Calculated properties

Task: estimate the HSE06 result for C on O's site next to F on O's site in monoclinic HfO2 (P21/c) (charge +2, spin 1/2, on the O site with 3 Hf at a mean 2.08 Å and the O site with 3 Hf at a mean 2.08 Å, about C1 symmetry, nucleus: O with 3 Hf at 2.05 to 2.13 Å, 2.77 Å from the atom with the most spin).
Answer: a$_{iso}$(¹⁷O) -6.28 MHz, oxygen-17 anisotropic hyperfine constant b, defined by A∥ = a + 2b -3.47 MHz, net spin within the atom's Voronoi cell 0.026 electrons, l = 0 projected spin population in the atom's PAW sphere 0.001 electrons and site-projected net spin of p character (PAW sphere) 0.016 electrons

Q: What does DD-PBE0 on HSE06 geometries give for Si-site Y in alpha-quartz silica (charge +1, spin 1, about C1 symmetry, nucleus: O with 1 Si at 1.66 Å, with the most spin) (remark: a lower, rearranged state exists)?
A: The a$_{iso}$(¹⁷O) is -31.0 MHz, the oxygen-17 anisotropic hyperfine constant b, defined by A∥ = a + 2b is -68.2 MHz, the quadrupolar coupling constant χ of oxygen-17 is -15.6 MHz and the net spin within the atom's Voronoi cell is 0.952 electrons.

Task: estimate the PBEsol on HSE06 geometries result for Ge on Al's site next to interstitial H in alpha-Al2O3 (R-3c) (charge -1, spin 1/2, about C3 symmetry, nucleus: O with 3 Al at 1.80 to 1.90 Å, 2.46 Å from the atom with the most spin, mean of 3 alike).
Answer: a$_{iso}$(¹⁷O) -44.0 MHz, oxygen-17 anisotropic hyperfine constant b, defined by A∥ = a + 2b -10.2 MHz, quadrupolar coupling constant χ of oxygen-17 2.19 MHz and net spin within the atom's Voronoi cell 0.071 electrons